Simulation summary

(011̄3) MgZr₂CN₂ surface (space group P3̄m1)
functional: DFT (r2SCAN)
surface energy: 1.62 J/m²

(101̄1) palmierite-type Sr₃V₂O₈ surface
functional: DFT (r2SCAN)
surface energy: 0.74 J/m²

Mn4OsIr2Ga (space group P4/mmm), (112) surface
functional: DFT (r2SCAN)
surface energy: 2.00 J/m²

α-Al2O3 (space group R-3c), (01-15) surface
functional: DFT (r2SCAN)
surface energy: 2.26 J/m²
observed: Al2O3 (R-3c): mean surface energy = 1 J/m² (from equilibrium with liquid nickel, sessile drop)